Simulation summary

Compound & System & Functional & Remark & Energy of the transition state less that on the clean surface, both relative to the gas [eV] \\
\hline
the reaction N2H4* → 2 NH2* on Ru(0001) precovered with 0.6 cymene per nm² & 1.59 nm² cell, cymene: p-cymene & rev-vdW-DF2 & this method missed its lab check on clean surfaces' barriers; the clean surface's cell may differ in width & 0.27 \\